formula  case  functional  remark  initial-state part of the Hf 4f7/2 shift (relative to Hf bonded to 3 N and 5 C in gaseous HfCp(NMe2)3) [eV]
hydroxylated hexagonal La2O3(0001) (10.0 OH/nm²)  Hf atom (in C7H11HfN; bonded to N and 5 C, and to 2 O of the surface) of the adsorbed product of the step O-H* + O-Hf(C5H5)(NMe2)2* → (O)2Hf(C5H5)(NMe2)* + HNMe2 (earlier: HfCp(NMe2)3 binds at O-H and loses NMe2 as HNMe2), areal coverage of 0.83 per square nanometer  r2SCAN ΔSCF on r2SCAN+rVV10 geometries  not checked against measurements; one of several forms of this termination; the surface is metastable, as it has a lower form; the product may have lower forms; less sure for a transition metal in a compound  -0.52